r²SCAN+rVV10 gives CsAlP2O7 (P21/c) (remark: without LO-TO splitting) a highest phonon wavenumber at q = 0 (without LO–TO splitting) of 1276 1/cm.